Calculated properties

| Formula | Space group | Method | Bulk modulus K [GPa] | experimental value |
|---|---|---|---|---|
| pyrochlore Cd2Sb2O7 | - | r²SCAN+rVV10 | 183 | - |
| rhombohedral MgZnFe2Ti2(PO4)6 | #146 | r²SCAN+U | 142 | - |
| cubic LiAg2Al | #225 | r²SCAN+rVV10 | 86 | - |
| wulfenite (PbMoO4) | I41/a | r²SCAN+rVV10 | 80 | bulk modulus 64 GPa (scheelite type, 298 K, K' fixed at 4) |